First-principles data

LaSO in Cmce, -2.4% (010) biaxial strain | r2SCAN (remark: doubtful) | hole mass (harmonic mean over directions): 1.012 m_e
ZnSeO₄ in I4₁/a, -0.75% [100] uniaxial strain | r2SCAN+D3(BJ) | volume: 11 Å³ per atom